Calculated properties

compound, space group, case, functional, result
TaTiZn₄, "Pmmm, No. 47", at the lattice parameters of ZrTiZn₄, r²SCAN, electronic DOS in a window of about ±0.2 eV centered on the Fermi energy 0.559 states/eV per atom; direction-averaged ωp 3.152 eV; (ρλ)_avg over directions 17.62 10⁻¹⁶ Ω m²
Sr₂MgCu, "P4mm, No. 99", -, OFR2, heat of formation 0.1 eV/atom